Computed values

According to LDA+SOC, a 2D slab of Ge4SSe3 has a VBM depth below vacuum of 4.84 eV.